Q: What does DD-RSH-CAM give for a Cd$_{Mg}$ center in MgZn$_{7}$Se$_{8}$ [F$\bar{4}$3m] (atomically ordered alloy)?
A: The sole stable charge state is 0.00 e.

Q: What does harmonic transition-state theory on RPBE//rev-vdW-DF2 give for the reaction Mo(CH2CHCH2)Cp(CO)2* → Mo(cyclo[CCHCHCHCH])(CH2CHCH2)(CO)2* + H* on Mo(110) precovered with 4.6 NH per nm² (cell cross-section 1.75 nm^2) (remark: the barrier may be too high, as the path starts above the reactants' lowest state; may be too fast, as any rise to the separated fragments isn't counted)?
A: The log₁₀ of the forward rate constant k$_{f}$ (s⁻¹) at 200 °C is -5.2, the log₁₀ of the forward rate constant k$_{f}$ (s⁻¹) at 300 °C is -2.0, the log₁₀ of the forward rate constant k$_{f}$ (s⁻¹) at 400 °C is 0.2 and the log₁₀ of the reaction probability per gas-surface collision at 300 °C, without blocking by the layer is -6.3.

Q: What does optB86b-vdW on r²SCAN geometries give for antimony impurity atoms dissolved in RuSi (ruthenium monosilicide) [Pm$\bar{3}$m] (chemical potentials bounded by the elemental phases or spontaneous vacancy formation, competing compounds not considered) (remark: not checked against measurements)?
A: The equilibrium activation energy for diffusion by the interstitial mechanism, relative to its most stable site (Ru-rich limit) is 8.62 eV and the equilibrium activation energy for diffusion by the interstitial mechanism, relative to its most stable site (Si-rich limit) is 8.02 eV.

Q: What does B3LYP-D4/C-PCM give for the AlCl2(H2O)-SbH2 + H2O2 intermediate of aqueous Al-Sb bond oxidation (cluster model of AlSb) (3 further explicit waters, etchant at 1 mol/L, multistep oxidation; at this point: with the bond whole and a new group other than water on the metal)?
A: The distance between the central Al and the leaving Sb is 2.694 Å.

Q: What does rev-vdW-DF2 give for the reaction CoCp2* → Co(cyclo[CCHCHCHCH])(Cp)* + H* on Co/Si-terminated CoSi(100) precovered with 6.4 Cl per nm² (cell cross-section 1.56 nm^2) (remark: this method missed its lab check on clean surfaces' barriers; includes a transfer of charge that depends on the cell, and is probably overstated)?
A: The forward barrier E$_{a}$,fwd, referenced to the adsorbed reactant is 0.75 eV.

Q: What does HSE06-D3(BJ)//r²SCAN+rVV10 give for the reaction O-H* + Ta(NMe2)5 → O-Ta(NMe2)4* + HNMe2 (first ligand exchange) on Ge(100)-(2×1):OH,H with one OH and one H per dimer and the OH groups aligned along one side of the row (periodic surface cell, 1.28 nm²) (remark: r2SCAN+rVV10 missed its lab check on barriers)?
A: The activation energy with respect to the adsorbed reactant is 0.10 eV, the E$_{TS}$ relative to separated reactants is -0.92 eV, the E$_{a}$,rev (from adsorbed products) is 1.38 eV and the effective energy barrier including the desorption step (largest climb from any state to any later state) is 0.87 eV.

Task: estimate the LAK on r²SCAN geometries result for cubic BN (F-43m) with O on 3.12% of the N sites (2.7×10²¹ cm⁻³) (periodic array of neutral dopants, at the undoped r2SCAN lattice, no spin-orbit coupling) (remark: not checked against measurements).
Answer: ε$_{F}$ − ε$_{c}$ for the undoped host with a jellium background at matched electron concentration 0.725 eV

Task: estimate the HISS result for the (F$_{O}$ + Ti$_{Hf}$) complex in baddeleyite-type hafnia (3-coordinate O site, mean O–Hf bond length 2.08 Å, spin-only moments 0 μB (charge +1) and 1 μB (charge 0), charge 0 in a higher-lying local minimum) (remark: the host also self-traps holes; such barriers missed their lab check, and real ones can be far lower).
Answer: classical thermal barrier for hole capture from the 1D configuration-coordinate model, starting charge state 0 1.37 eV and hole capture barrier from Marcus theory (initial charge state 0) 1.10 eV

Task: estimate the r²SCAN+rVV10 result for polar orthorhombic HfO$_{2}$ (space group Pca2_1) with 12.5% of the cations replaced by Al and 6.25% by W (σ = 0, one Hf$_{26}$Al$_{4}$W$_{2}$O$_{64}$ SQS supercell, coherent polarization reversal with polar/spacer layer exchange).
Answer: average displacement of the anions with respect to the cations 0.367 Å and average dynamical charge per anion along the switching path -1.93 e

Task: estimate the HSE06 on r²SCAN+rVV10 geometries result for Pr-doped tetragonal (P42/nmc) Hf$_{0.5}$Zr$_{0.5}$O$_{2}$ with Pr on 6.25% of cation sites and compensating vacancies on 1.56% of O sites (fully relaxed Hf$_{15}$Zr$_{15}$Pr$_{2}$O$_{63}$ supercell, one special quasi-random structure) (remark: the same calculation in r2SCAN+rVV10 missed its lab check; the tetragonal cell is distorted, and is tetragonal only on average).
Answer: energy relative to the polar orthorhombic Pca2_1 phase 18.1 meV per formula unit

Q: What does rev-vdW-DF2 give for gaseous Ru(C6H8)(C6H6) (C6H8 has SMILES C1=CCCC=C1) (from the crystalline phase in P212121 with Z$_{prim}$ = 4)?
A: The harmonic frequency of the softest vibrational mode is 14 cm⁻¹.

Q: What does DFT (r2SCAN) give for an O atom (bonded to 2 In and 2 Zn; 3.80 Å from the defect) at interstitial H (charge -1; as a hydroxyl; nearest metals Zn at 2.3 Å, In at 2.5 Å, Zn at 2.5 Å, Zn at 2.7 Å and In at 3.0 Å) in a-In-Zn-O (cation ratio In:Zn = 1:1) (remark: such values missed their lab check; a learned potential made the glass; it may ionize in a larger cell; metals trap two of the electrons, and in HSE06 such forms are almost never as stable as charge +1; includes a lasting rearrangement of the glass)?
A: The ¹⁷O quadrupolar coupling constant C_Q is 2.16 MHz and the electric field gradient asymmetry parameter is 0.64.

Task: estimate the r²SCAN+rVV10 result for a (110) superlattice of perovskite SrTiO3 and SrZrO3 (1 and 3 cation planes in turn, stress-free, space group P21, pseudocubic axes a ≤ b) (remark: not checked against measurements; omits the quantum motion that keeps real SrTiO3 non-polar).
Answer: average a-axis polar displacement of titanium atoms 0.000 Å, site-averaged Ti polar displacement δ$_{b}$ 0.000 Å and average polar displacement of Ti along c 0.172 Å

Q: What does DFT (r2SCAN) give for a Si3≡Si• dangling bond near the HfSiO$_{4}$/Si(001) interface (0.6 Å into the Si from interface 1, the upper (001) face of Si against HfSiO4, total charge 0, reaction: Si• + H2 → Si-H + H) (remark: one path at one site in one model; the same calculation in HSE06 missed its lab check)?
A: The reaction energy referenced to isolated reactants, with the products fully separated is 1.24 eV.

Q: What does DFT (r2SCAN) give for the (La$_{Al}$ + Zr$_{Al}$) complex in α-aluminum oxide (charge +1, atom: O with 3 Al at 1.85 to 2.02 Å and 1 Zr at 2.01 Å, 2.0 Å from the defect)?
A: The QTAIM atomic charge of O in the ground state is -1.56 e and the change in O Bader charge relative to the perfect crystal is 0.11 e.

Task: estimate the rev-vdW-DF2 result for the surface reaction CH$_{3}$Br* → CH$_{3}$* + Br* over ZrSi$_{2}$(021), Si-terminated, axes c < a < b.
Answer: C-Br bond length in the transition state (breaking bond) 2.67 Å, imaginary frequency of the transition state (magnitude, rigid slab) 240 cm⁻¹, Bader charge on the adsorbate in the transition state (net) -0.54 e and zero-point energy correction to the forward activation energy -0.09 eV